DFT results

1. (11-20) Cu1 Si1 Y1 surface (P63/mmc), 8.2 Å thick layer: DFT (r2SCAN) DOS within ~0.2 eV of EF 0.413 states/eV per atom
2. (100) Ag1 Cu1 surface (P4/nmm), 8.5 Å thick layer: vdW-DF3-opt2 DOS within ~0.2 eV of EF 0.308 states/eV per atom
3. Sc6PtSe2 (P-62m), (10-10) surface, 12.9 Å film: hybrid DFT (HSE06) DOS within ~0.2 eV of EF 0.747 states/eV per atom
4. (100) Cu2 Pd5 Sb1 surface (I4/mmm), 4.0 Å thick layer: r2SCAN+SOC (remark: doubtful) DOS within ~0.2 eV of EF 0.610 states/eV per atom
5. (110) Ag5 Zr1 surface (P4/mmm), 8.3 Å thick layer: hybrid DFT (HSE06) DOS within ~0.2 eV of EF 0.486 states/eV per atom
6. (110) Mo6 Ta2 W1 surface (C2/m), 8.4 Å thick layer: DFT (r2SCAN) DOS within ~0.2 eV of EF 0.781 states/eV per atom
7. (010) Hf1 N2 Zr3 surface (Amm2), 7.6 Å thick layer: hybrid DFT (HSE06) DOS within ~0.2 eV of EF 0.416 states/eV per atom
8. Bi1 Ca2 Pd2, (100) slab, ~8 Å thick, indexed on the ordered crystal's axes, outermost Ca replaced by Ba: MS1 (remark: doubtful) DOS within ~0.2 eV of EF 0.396 states/eV per atom